First-principles data

compound  system  method  remark  result
ferroelectric orthorhombic hafnium(IV) oxide  complex formed by a missing O atom and Zr at the Hf position, charge +1, spin 1/2, on the O site with 3 Hf at a mean 2.10 Å, about C1 symmetry, nucleus: Hf with 7 O at 2.04 to 2.26 Å, 6.43 Å from the atom with the most spin  DD-PBE0 on HSE06 geometries  the electron may be partly the host's own  atomic spin population (Voronoi partitioning) 0.005 electrons
4H-carborundum  Ru at an interstitial site, 4H polytype, charge +1, spin 1/2, about Cs symmetry, nucleus: Si with 4 C at 1.84 to 1.88 Å, 4.01 Å from the atom with the most spin  HSE  -  atomic spin population (Voronoi partitioning) 0.029 electrons; local s-channel spin population (PAW-sphere projection) 0.007 electrons; spin-up minus spin-down p occupation in the atom's PAW sphere 0.017 electrons; d contribution to the site's PAW-sphere spin magnetisation 0.001 electrons